Simulation summary

When a HfTiGe2Si2(110) slab (space group F222, No. 22) (8.6 Å film) is calculated with optB88-vdW, the theoretical VBM–CBM gap is 0.00 eV.
We ran r²SCAN on GeSi2 (space group P3m1) and found that its average volume per atom is 20.9 Å3/atom.
We ran r²SCAN on a TiAl2(010) slab (space group Cmmm, No. 65) (18.1 Å film) and found that its workfunction is 4.35 eV.
We ran PET-OMat-S (machine-learned potential) on RuNiGe2 (space group P4/mmm, No. 123) and found that its average volume per atom is 13.5 Å3/atom.